DFT results

rock-salt TaC in Fm-3m was studied in PET-MAD-S 1.6 (machine-learned potential) (remark: without LO-TO splitting), where its top optical phonon equals 513 cm⁻¹.